First-principles data

CaLaBiFeO6 (space group Pc) by r²SCAN+U → Ca 3d partial density of states at the Fermi level per eV per Ca atom 0.004, La 5d partial density of states at the Fermi level per eV per La atom 0.006, La 4f partial density of states at the Fermi level per eV per La atom 0.004, Bi 6s partial density of states at the Fermi level per eV per Bi atom 0.14, Bi 6p partial density of states at the Fermi level per eV per Bi atom 0.002, Fe 3d partial density of states at the Fermi level per eV per Fe atom 0.020
Ag2HgGeTe2S2 (space group C2) by r²SCAN+rVV10 → Pugh's ratio B/G 3.05, longitudinal sound velocity 3.07 km s⁻¹, transverse speed of sound 1.46 km s⁻¹, v_m 1.65 km s⁻¹, Θ_D 165 K, κ_L,min 0.38 W/(m·K)
La6InSn (space group P4/mmm) by r2SCAN meta-GGA → electronic DOS at the Fermi energy 1.11 per eV per atom
Y6IrSe3S2 (space group C2/m) by r2SCAN meta-GGA → normalized first moment of the occupied S 3p projected density of states about E_F -5.41 eV